Calculations on a neutral Nb monovacancy (16-fold site) in Nb4SiC2 in Cmcm (42-atom simulation cell) with r2SCAN yield a density of states within about 0.4 eV of the Fermi energy of 0.379 states/eV per atom. Calculations on a neutral Ga antisite on the Rh site (site 3 of 3) in Y6Rh5Ga in C2/m (24-atom supercell, elemental reference states) with SevenNet-0 (machine-learned potential) yield a formation enthalpy of 0.32 eV. With HSE06, we obtain for the (10-11) facet of EuCd2Sb2 in P-3m1 (slab thickness = 10.7 Å) a largest on-site spin moment of 6.986 μ_B. Calculations on Pt7Ag5 in C2/m with PBEsol yield a ΔH_f of -0.02 eV/atom. Calculations on the (11-20) facet of LaNbSi3 in P63/mmc (slab thickness = 9.3 Å) with r2SCAN yield a specific surface energy of 1.69 J/m². Calculations on Rh3Ga2Al2 in R-3m with r2SCAN+SOC yield a density of states within about 0.2 eV of the Fermi energy of 0.459 states/eV per atom. With HISS+SOC, we obtain for the (11-20) facet of Cs2PbF6 in P-3m1 (slab thickness = 12.8 Å) an IP of 10.16 eV. With HSE06, we obtain for the (1 0 0) facet of TiV2N in P4/nmm (slab thickness = 7.5 Å) an E_vac − E_F of 3.41 eV. With HSE06+D3(BJ), we obtain for a 2D sheet of UO2F2 in R-3m (3 layers thick) a calculated minimum direct band gap of 5.020 eV and a harmonic mean of the directional hole effective masses of 5.216 mₑ. Calculations on a neutral O monovacancy (site 3 of 3) in Ga2O3 in R3m (35-atom host supercell, Ga-rich regime) with MACE-MPA-0 (machine-learned potential) yield a formation enthalpy of 0.66 eV. With r2SCAN, we obtain for Bi substituting for Te (site 3 of 6) in CdHg3Zn2Te6 in Pm (1 in 12) a calculated energy gap between occupied and unoccupied states of 0.000 eV. With PBEsol, we obtain for the neutral H interstitial in BaSrMgPd in R3m (28-atom simulation cell) a density of states within about 0.4 eV of the Fermi energy of 0.704 states/eV per atom.